Computed values

| compound | space group | theory | result |
|---|---|---|---|
| EuIn4 | C2/m | DFT-r2SCAN | unscreened Drude plasma energy 3.21 eV; smallest principal value of unscreened ħω_p 3.06 eV; lowest-energy plasmon 11.31 eV; localised surface plasmon Q factor (−ε_1/ε_2) for 633 nm light 0.14; fraction of incident sunlight absorbed by an opaque specimen 35 %; daylight transmittance of a 10 nm film 14 % |
| CoInMn2N | P4/mmm | DFT-r2SCAN | unscreened Drude plasma energy 2.02 eV; lowest-energy plasmon 14.67 eV; fraction of incident sunlight absorbed by an opaque specimen 49 %; daylight transmittance of a 10 nm film 29 %; average imaginary part of the interband relative permittivity (800–2500 nm) 31 |
| La3MgPd8 | R3m | DFT-r2SCAN | unscreened Drude plasma energy 2.59 eV; smallest principal value of unscreened ħω_p 2.23 eV; lowest-energy plasmon 9.63 eV; localised surface plasmon Q factor (−ε_1/ε_2) for 633 nm light 0.12; fraction of incident sunlight absorbed by an opaque specimen 43 %; daylight transmittance of a 10 nm film 26 % |
| AlHfRuSc | P4mm | DFT-r2SCAN | unscreened Drude plasma energy 2.32 eV; smallest principal value of unscreened ħω_p 1.97 eV; lowest-energy plasmon 14.02 eV; fraction of incident sunlight absorbed by an opaque specimen 45 %; daylight transmittance of a 10 nm film 15 %; width of the hyperbolic region 0.00 eV |